Calculated properties

W4Cu3 (Fmm2) by EAM (force field) (remark: doubtful: it relaxed to a cell whose proportions differ from the given one's by over 8%; without LO-TO splitting) → maximum zone-center phonon frequency (no LO-TO splitting) 240 1/cm